Formula; Space group; Method; Remark; Hole effective mass mh* harmonically averaged over directions [m₀]
monoclinic ScAlTaNbO8; Cm; RPBE; doubtful; 5.708